Calculated properties

Formula, System, Theory, Remark, Result
the gas-phase dissociation InCl3(NCMe) → InCl3 + MeCN, NCMe: acetonitrile, CCSD(T)//ωB97X-D3(BJ), not checked against measurements, bond dissociation energy (BDE) at 0 K 0.95 eV
gas-phase reaction of Si(CH3)3(N(CH3)2) with PH3 giving CH3Si(CH3)2PH2 and HN(CH3)2, -, transition-state theory with Eckart tunneling on PW6B95-D3(BJ)//ωB97X-D3(BJ), the same calculation in ωB97M-V missed its lab check on rates, common logarithm of the high-pressure limiting rate coefficient in cm³ molecule⁻¹ s⁻¹ at 100 °C -34.5; common logarithm of the high-pressure limiting rate coefficient in cm³ molecule⁻¹ s⁻¹ at 200 °C -30.1; common logarithm of the high-pressure limiting rate coefficient in cm³ molecule⁻¹ s⁻¹ at 300 °C -27.3; common logarithm of the high-pressure limiting rate coefficient in cm³ molecule⁻¹ s⁻¹ at 400 °C -25.3
reaction TaCp(NH)* + H* → Ta(NH)* + CpH* on N-terminated ε-TaN(10-11), -, r²SCAN+rVV10//rev-vdW-DF2, "the same calculation in rev-vdW-DF2 missed its lab check; the saddle has no imaginary mode on a rigid slab; the surface itself rearranges; the saddle is only one stage's, and another may be higher; DFT didn't follow the whole path; the saddle is mainly another motion than the bond's breaking", activation energy relative to the separately adsorbed reactants 4.06 eV
clean Co(0001), "Cl atom (bonded to 3 Co of the surface; one of 2 alike) of reacted WCl6 (split into Cl4W (on Co) and 2 × Cl (on Co)), adsorption density 1.19 nm⁻²", PBEsol ΔSCF on r²SCAN+rVV10 geometries, "its lab check passed, but had no case like this; other products may be lower", "Cl 2p3/2 binding energy (referenced to the Fermi level, calibrated to one measured line) 198.67 eV"
S vacancy near the interface of a-HfO2 on ML MoS2, "1.5 Å from interface 1 on the monolayer MoS2 side, 3-fold Mo-coordinated site", HISS, one site in one model; the same calculation in HSE06 missed its lab check, "E(+1/0) − Ev, 1L-MoS2 0.22 eV"
"hydroxylated monoclinic HfO2(-111), with 2.3 terminal OH and 2.3 bridging OH per nm²", "C atom (bonded to O and 3 C; one of 4 alike) of intact adsorbed Hf(OtBu)4, coverage 0.57 per nm²", HSE06 ΔSCF on r²SCAN+rVV10 geometries, not checked against measurements, core-level C 1s binding-energy shift (relative to C bonded to O and 3 C in gaseous Hf(OtBu)4) -0.34 eV
(101)-oriented alpha-cristobalite SiO2 with 4.9 Q3 Si-OH surface sites per nm², "band of the rock of CH3 bonded to N (mixed with the bend of NH bonded to C and Hf; the lower in wavenumber of 2 such; one mode per cell) at the reacting site after the step O-HfCl3* + MeNH2 → O-HfCl2(NHMe)* + HCl (earlier: HfCl4 binds at O-H and loses Cl as HCl), in-plane cell area of 1.6 nm²", DFT (PBEsol), "not checked against measurements; another conformer than in r2SCAN+rVV10; the product may have lower forms; rough, from few k-points", sum of the two in-plane components of the infrared intensity per cell 75 km/mol
single Na adatom on the Mo(100) surface, -, DFT (PBEsol), -, "distance to the closest Mo atom at the transition state for the easiest surface hop 3.15 Å; saddle-point height over the outermost atom of the clean surface, lowest-energy hopping path 2.62 Å; net atomic charge from Bader analysis at the saddle of the easiest hop 0.71 e; magnitude of the adatom's Hirshfeld spin moment at the transition state of the lowest-barrier hop 0.00 Bohr magnetons"
gaseous YOF, name: fluorooxoyttrium, binary-encounter-Bethe (BEB) theory on G0W0 levels//ωB97X-D3(BJ), not checked against measurements, Maxwellian electron-impact ionization rate coefficient at Te = 2 eV 4e-16 m³/s; Maxwellian electron-impact ionization rate coefficient at Te = 3 eV 2.7e-15 m³/s; Maxwellian electron-impact ionization rate coefficient at Te = 5 eV 1.4e-14 m³/s; Maxwellian electron-impact ionization rate coefficient at Te = 10 eV 6.4e-14 m³/s
"threefold-coordinated Si atom with one dangling bond and three O neighbours, near the interface between SiO2 and Si0.5Ge0.5(001) strained to the Si lattice", "3.6 Å into the amorphous SiO2 from interface 2, total charge 0, reaction: Si-H + HF → Si-F + H2", HSE06 hybrid DFT, one path at one site in one model; not checked against measurements, reverse reaction barrier 2.68 eV
"amorphous multicomponent oxide with In, Ga and Zn cations in a mole ratio of 2:1:1", "O atom (of a hydroxyl; neighbours Zn at 2.06 Å (which has 4 O), In at 2.23 Å (5 O), In at 2.42 Å (6 O); H at 0.978 Å; 0.98 Å from the defect) at interstitial H (charge +1; as a hydroxyl; nearest metals Zn at 2.5 Å, In at 2.7 Å, In at 2.8 Å, In at 3.2 Å and In at 3.2 Å), 1 eV smearing, energy calibration from the experimental ZnO peak position", r²SCAN with a full core hole, not checked against measurements; a learned potential made the glass, maximum cross-section σ_max of the 1st of 2 O K-edge absorption peaks 1.47 Mb; cross section at the 2nd of 2 maxima in the O K-edge NEXAFS 0.40 Mb
a shorted capacitor of polar (Pca21) Hf0.5Zr0.5O2 (001) between O-ended IrO2(100) electrodes, "8 cation planes thick, ordered alloy, rutile IrO2 strained to fit the film, abrupt single-domain model, polarization counted from cubic fluorite, with 1/2 O removed for each outermost cation at its top interface, polarized toward the top interface", HSE06 band edges on the r²SCAN+rVV10 line-up, this method missed its lab check; an electrode reconstructed; the film became distorted at an interface, conduction-band offset from the electrode Fermi level (P away from the interface) 4.07 eV; Φn (P pointing toward the interface) 2.20 eV; hole barrier Φh at the interface with negative bound polarization charge 1.69 eV; hole injection barrier at the electrode to which the polarization points 3.56 eV